Compound  Case  Method  Remark  Quadrupole coupling C_Q of ¹⁷O [MHz]
reduced-density amorphous InGaZnO₄ (ρ = 5.53 g cm⁻³)  O atom (bonded to 3 In; 3.07 Å from the defect) at an O vacancy (charge +2; the missing O was bonded to 2 In and 2 Zn; nearest metals In at 2.0 Å, Zn at 2.5 Å, In at 2.6 Å, Zn at 3.1 Å and Zn at 3.3 Å)  HSE06 on r²SCAN geometries  such values missed their lab check; a learned potential made the glass; includes a lasting rearrangement of the glass  5.23